{"formula": "hydrogenated silicon-rich silicon nitride (SRN, a-SiN:H, H atomic fraction 13%) represented by Si52N56H16", "case": "reaction Si-Si + HF → Si-F + H-Si of one molecule with one Si-Si bond, at one representative 2.33 Å bond, attacked Si coordinated to 3 N and 1 Si, leaving Si coordinated to 2 N and 2 Si at 102°, 111° and 134° to that bond", "xc": "r²SCAN+rVV10", "remark": "this method missed its lab check on reaction energies; the glass is a bond-switching model", "ΔG_rxn (25 °C, each gas at 1 bar) [eV]": -0.70, "ΔG_rxn (400 °C, each gas at 1 bar) [eV]": -0.10, "ΔG_rxn (900 °C, each gas at 1 bar) [eV]": 0.69}
{"formula": "bridged organosilica glass (SiCOH) with 25% CH2 and 75% O bridges (simulated as Si32C16O48H32)", "case": "reaction Si-O + HCl → Si-Cl + H-O of one molecule with one Si-O bond, representative scissile bond of 1.63 Å, attacked Si center bearing 3 O and 1 C, departing O 2-fold coordinated by Si with a bond angle of 140°", "xc": "r²SCAN+rVV10", "remark": "this method missed its lab check on reaction energies; the glass is a bond-switching model; the attacked bond doesn't fully break", "ΔG_rxn (25 °C, each gas at 1 bar) [eV]": 1.59, "ΔG_rxn (400 °C, each gas at 1 bar) [eV]": 2.16, "ΔG_rxn (900 °C, each gas at 1 bar) [eV]": 2.89}
{"formula": "hydrogenated amorphous silicon carbide (a-SiC:H, 42 at.% H, Si40C44H60 cell)", "case": "reaction Si-C + H2 → Si-H + H-C of one molecule with one Si-C bond, attack at Si in 4-fold C coordination, breaking a typical 1.89 Å bond to C, which has 2 H and 2 Si nearest neighbors and bond angles of 105°, 107° and 115° with that bond", "xc": "r²SCAN+rVV10", "remark": "this method missed its lab check on reaction energies; the glass is a bond-switching model", "ΔG_rxn (25 °C, each gas at 1 bar) [eV]": 1.13, "ΔG_rxn (400 °C, each gas at 1 bar) [eV]": 1.59, "ΔG_rxn (900 °C, each gas at 1 bar) [eV]": 2.22}
{"formula": "a-SiN:H with 20 at.% H (Si44N62H26 model)", "case": "reaction Si-H + CH3OH → Si-OCH3 + H2 of one molecule with one Si-H bond, one site selected for low final-state energy, d(Si–H) = 1.49 Å, attacked Si with 1 H and 3 N neighbors, leaving H with 1 Si", "xc": "r²SCAN+rVV10", "remark": "this method missed its lab check on reaction energies; the glass is a bond-switching model", "reaction free energy (25 °C, 1 bar of each gas, by-product in the gas phase) [eV]": -1.52, "reaction free energy (400 °C, 1 bar of each gas, by-product in the gas phase) [eV]": -1.31, "reaction free energy (900 °C, 1 bar of each gas, by-product in the gas phase) [eV]": -1.10}
{"formula": "vitreous HfSiO4", "case": "reaction Si-O + H2O → Si-OH + H-O of one molecule with one Si-O bond, site selected as typical, Si–O distance 1.62 Å, first shell of 4 O for the attacked Si and 2 Si for the leaving O, Si–O–Si = 133°", "xc": "r²SCAN+rVV10", "remark": "this method missed its lab check on reaction energies; a learned potential made the glass; other bonds change too; the search is unsure in glasses with a metal", "ΔG_rxn (25 °C, each gas at 1 bar) [eV]": 0.79, "ΔG_rxn (400 °C, each gas at 1 bar) [eV]": 1.39, "ΔG_rxn (900 °C, each gas at 1 bar) [eV]": 2.15}
{"formula": "BPSG (Si28B6P4O75 model, Si:B:P = 14:3:2)", "case": "reaction Si-O + H2O → Si-OH + H-O of one molecule with one Si-O bond, at one Si–O–P site with a 137° angle, chosen for a low-energy product, scissile bond 1.65 Å, 4 O on the attacked Si, 1 P and 1 Si on the leaving O", "xc": "r²SCAN+rVV10", "remark": "this method missed its lab check on reaction energies; the glass is a bond-switching model", "ΔG_rxn (25 °C, each gas at 1 bar) [eV]": -0.16, "ΔG_rxn (400 °C, each gas at 1 bar) [eV]": 0.46, "ΔG_rxn (900 °C, each gas at 1 bar) [eV]": 1.24}
{"formula": "vitreous GeO2", "case": "reaction Ge-O + H2 → Ge-H + H-O of one molecule with one Ge-O bond, attack at Ge 4-fold coordinated by O, leaving O 2-fold coordinated by Ge with a 114° bond angle, one 1.77 Å bond chosen for low TS and product energies", "xc": "r²SCAN+rVV10", "remark": "this method missed its lab check on reaction energies; a learned potential made the glass; reducing the cations instead may be far more favourable", "ΔG_rxn (25 °C, each gas at 1 bar) [eV]": -0.21, "ΔG_rxn (400 °C, each gas at 1 bar) [eV]": 0.26, "ΔG_rxn (900 °C, each gas at 1 bar) [eV]": 0.90}
{"formula": "hydrogenated amorphous silicon carbonitride (SiCN:H) with 39% H (modelled as Si36N22C28H54)", "case": "reaction Si-H + NH3 → Si-NH2 + H2 of one molecule with one Si-H bond, at one 1.47 Å bond picked as typical, with the attacked Si bonded to 1 H and 3 N, and the leaving H to 1 Si", "xc": "r²SCAN+rVV10", "remark": "this method missed its lab check on reaction energies; the glass is a bond-switching model", "reaction free energy (25 °C, 1 bar of each gas, by-product in the gas phase) [eV]": -0.42, "reaction free energy (400 °C, 1 bar of each gas, by-product in the gas phase) [eV]": -0.31, "reaction free energy (900 °C, 1 bar of each gas, by-product in the gas phase) [eV]": -0.24}
{"formula": "amorphous SiOCN with 11% H (modelled as Si40O40N18C10H14)", "case": "reaction Si-O + NH3 → Si-NH2 + H-O of one molecule with one Si-O bond, at one 1.64 Å bond picked as typical, with the attacked Si bonded to 4 O, and the leaving O to 2 Si at an angle of 114° to the bond", "xc": "r²SCAN+rVV10", "remark": "this method missed its lab check on reaction energies; the glass is a bond-switching model", "ΔG_rxn (25 °C, each gas at 1 bar) [eV]": 2.11, "ΔG_rxn (400 °C, each gas at 1 bar) [eV]": 2.73, "ΔG_rxn (900 °C, each gas at 1 bar) [eV]": 3.52}
{"formula": "vitreous Na2Si2O5", "case": "reaction Si-O + H2O → Si-OH + H-O of one molecule with one Si-O bond, for one 1.56 Å bond taken as typical, with O (coordinated to 1 Si and 3 Na, at 112°, 113° and 144° to the bond) displaced from the attacked Si (4-fold coordinated by O)", "xc": "r²SCAN+rVV10", "remark": "this method missed its lab check on reaction energies; a learned potential made the glass; other bonds change too; the search is unsure in glasses with a metal; the attacked bond doesn't fully break; includes a lasting rearrangement of the glass", "ΔG_rxn (25 °C, each gas at 1 bar) [eV]": 0.63, "ΔG_rxn (400 °C, each gas at 1 bar) [eV]": 1.27, "ΔG_rxn (900 °C, each gas at 1 bar) [eV]": 2.10}
{"formula": "amorphous SiBCN (hydrogen content 8 at.%, cell composition Si28B24N54C8H10)", "case": "reaction Si-N + HF → Si-F + H-N of one molecule with one Si-N bond, one representative bond, d(Si–N) = 1.78 Å, forming ∠Si–N–Si = 111° and 122°, attacked Si bound to 4 N, leaving N to 3 Si", "xc": "r²SCAN+rVV10", "remark": "this method missed its lab check on reaction energies; the glass is a bond-switching model; this glass's gap and easiest reactions may be those of defects", "ΔG_rxn (25 °C, each gas at 1 bar) [eV]": -0.26, "ΔG_rxn (400 °C, each gas at 1 bar) [eV]": 0.31, "ΔG_rxn (900 °C, each gas at 1 bar) [eV]": 1.06}
{"formula": "vitreous AlN", "case": "reaction Al-N + NH3 → Al-NH2 + H-N of one molecule with one Al-N bond, one representative scissile bond (1.9 Å), attacked Al centre bound to 4 N, leaving-group N bound to 4 Al at 112°, 116° and 121° to the scissile bond", "xc": "r²SCAN+rVV10", "remark": "this method missed its lab check on reaction energies; a learned potential made the glass; other bonds change too; the search is unsure in glasses with a metal; the attacked bond doesn't fully break", "ΔG_rxn (25 °C, each gas at 1 bar) [eV]": 2.40, "ΔG_rxn (400 °C, each gas at 1 bar) [eV]": 3.08, "ΔG_rxn (900 °C, each gas at 1 bar) [eV]": 3.96}
{"formula": "hydrogenated amorphous silicon, with 10% H (modelled as H12Si108)", "case": "reaction Si-H + H2O → Si-OH + H2 of one molecule with one Si-H bond, at one 1.5 Å bond picked as typical, with the attacked Si bonded to 2 H and 2 Si, and the leaving H to 1 Si", "xc": "r²SCAN+rVV10", "remark": "this method missed its lab check on reaction energies; a learned potential made the glass; some cells of the glass have a lower form", "reaction free energy (25 °C, 1 bar of each gas, by-product in the gas phase) [eV]": -0.68, "reaction free energy (400 °C, 1 bar of each gas, by-product in the gas phase) [eV]": -0.57, "reaction free energy (900 °C, 1 bar of each gas, by-product in the gas phase) [eV]": -0.48}
{"formula": "Si44O66 model of amorphous SiOₓ with x = 1.5", "case": "reaction Si-O + HF → Si-F + H-O of one molecule with one Si-O bond, one typical 1.63 Å bond, attacked Si coordination: 3 O + 1 Si, leaving O coordination: 2 Si, angle at leaving O: 146°", "xc": "r²SCAN+rVV10", "remark": "this method missed its lab check on reaction energies; the glass is a bond-switching model", "ΔG_rxn (25 °C, each gas at 1 bar) [eV]": 0.61, "ΔG_rxn (400 °C, each gas at 1 bar) [eV]": 1.17, "ΔG_rxn (900 °C, each gas at 1 bar) [eV]": 1.88}
{"formula": "vitreous Al2O3", "case": "reaction Al-O + H2S → Al-SH + H-O of one molecule with one Al-O bond, breaking one 1.77 Å bond, chosen for its low saddle-point energy, between an attacked Al with 4 O ligands and a leaving O linking 3 Al at 91° and 138° to the bond", "xc": "r²SCAN+rVV10", "remark": "this method missed its lab check on reaction energies; a learned potential made the glass; other bonds change too; the search is unsure in glasses with a metal; the attacked bond doesn't fully break", "ΔG_rxn (25 °C, each gas at 1 bar) [eV]": 1.09, "ΔG_rxn (400 °C, each gas at 1 bar) [eV]": 1.76, "ΔG_rxn (900 °C, each gas at 1 bar) [eV]": 2.62}
{"formula": "vitreous TiSi2O6", "case": "reaction Ti-O + H2O → Ti-OH + H-O of one molecule with one Ti-O bond, reaction at Ti in 4-fold O coordination, cleaving a representative 1.79 Å bond to O that links 1 Si and 1 Ti at an angle of 165°", "xc": "r²SCAN+rVV10", "remark": "this method missed its lab check on reaction energies; a learned potential made the glass; other bonds change too; the search is unsure in glasses with a metal; the attacked bond doesn't fully break; counted from a lower form of the glass", "ΔG_rxn (25 °C, each gas at 1 bar) [eV]": 0.52, "ΔG_rxn (400 °C, each gas at 1 bar) [eV]": 1.13, "ΔG_rxn (900 °C, each gas at 1 bar) [eV]": 1.90}
{"formula": "vitreous CaMgSi2O6", "case": "reaction Ca-O + H2O → Ca-OH + H-O of one molecule with one Ca-O bond, at one 2.36 Å bond picked as typical, with the attacked Ca bonded to 6 O, and the leaving O to 1 Si, 1 Mg and 1 Ca at angles of 104° and 129° to the bond", "xc": "r²SCAN+rVV10", "remark": "this method missed its lab check on reaction energies; a learned potential made the glass; other bonds change too; the search is unsure in glasses with a metal; the attacked bond doesn't fully break", "ΔG_rxn (25 °C, each gas at 1 bar) [eV]": 1.20, "ΔG_rxn (400 °C, each gas at 1 bar) [eV]": 1.84, "ΔG_rxn (900 °C, each gas at 1 bar) [eV]": 2.66}
{"formula": "phosphosilicate glass with one P to eight Si (modelled as Si32P4O74)", "case": "reaction Si-O + H2O → Si-OH + H-O of one molecule with one Si-O bond, at one 1.62 Å bond picked as typical, with the attacked Si bonded to 4 O, and the leaving O to 2 Si at an angle of 137° to the bond", "xc": "r²SCAN+rVV10", "remark": "this method missed its lab check on reaction energies; the glass is a bond-switching model; includes a lasting rearrangement of the glass", "ΔG_rxn (25 °C, each gas at 1 bar) [eV]": 0.67, "ΔG_rxn (400 °C, each gas at 1 bar) [eV]": 1.32, "ΔG_rxn (900 °C, each gas at 1 bar) [eV]": 2.16}